monoclinic ZrO₂, native O interstitial (Oᵢ), charge -1, spin 1/2, about C1 symmetry, nucleus: Zr with 8 O at 2.08 to 2.33 Å, 2.11 Å from the atom with the most spin | r2SCAN on HSE06 geometries (remark: this charge is never the stable one; the isotropic part lacks core polarization; in a test radical the isotropic part was over 25% off the all-electron value) | ⁹¹Zr anisotropic hyperfine coupling constant b (A∥ = a + 2b) 0.36 MHz
HfZrO₄ (Pc), vacant Hf site (VHf), polar orthorhombic phase, Hf and Zr in alternate (001) planes, charge -3, spin 1/2, about C1 symmetry, nucleus: Zr with 7 O at 2.00 to 2.31 Å, 2.14 Å from the atom with the most spin | HSE06 hybrid DFT (remark: this charge is never the stable one; the isotropic part lacks core polarization) | ⁹¹Zr anisotropic hyperfine coupling constant b (A∥ = a + 2b) -0.93 MHz